{"formula": "yttrium-doped HfO2, antipolar orthorhombic phase (Pbca), 6.25% of cation sites doped, 1.56% of oxygen sites vacant as compensation", "case": "clamped to the polar phase's (001) plane at -3% biaxial strain, in its own lowest orientation, one quasi-random Hf30Y2O63 cell", "xc": "HSE06 on r2SCAN+rVV10 geometries", "remark": "not checked against measurements", "highest occupied level relative to that of the polar Pca2_1 film, aligned at the anions [eV]": -0.20, "conduction-band-minimum shift from the polar Pca21 film's value, anion-aligned [eV]": 0.32}
{"formula": "Ce-doped m-ZrO2 (P21/c), 12.5 cat% Ce", "case": "clamped to the polar phase's (001) plane at -2% biaxial strain, in its own lowest orientation, one quasi-random Zr28Ce4O64 cell", "xc": "HSE06 on r2SCAN+rVV10 geometries", "remark": "not checked against measurements; the monoclinic phase is strongly distorted", "highest occupied level relative to that of the polar Pca2_1 film, aligned at the anions [eV]": -0.18, "conduction-band-minimum shift from the polar Pca21 film's value, anion-aligned [eV]": -0.01}
{"formula": "P21/c monoclinic phase of Hf0.5Zr0.5O2 with Mg dopants at 6.25% of cation sites and charge-neutralizing O vacancies at 3.12% of sites", "case": "clamped to the polar phase's (001) plane at +2% biaxial strain, in its own lowest orientation, one quasi-random Hf15Zr15Mg2O62 cell", "xc": "HSE06 on r2SCAN+rVV10 geometries", "remark": "not checked against measurements", "highest occupied level relative to that of the polar Pca2_1 film, aligned at the anions [eV]": -0.01, "conduction-band-minimum shift from the polar Pca21 film's value, anion-aligned [eV]": -0.08}
{"formula": "lanthanum-doped HfO2, antipolar orthorhombic phase (Pbca), 6.25% of cation sites doped, 1.56% of oxygen sites vacant as compensation", "case": "clamped to the polar phase's (111) plane at -1% biaxial strain, in its own lowest orientation, one quasi-random Hf30La2O63 cell", "xc": "HSE06 on r2SCAN+rVV10 geometries", "remark": "not checked against measurements", "highest occupied level relative to that of the polar Pca2_1 film, aligned at the anions [eV]": -0.02, "conduction-band-minimum shift from the polar Pca21 film's value, anion-aligned [eV]": 0.03}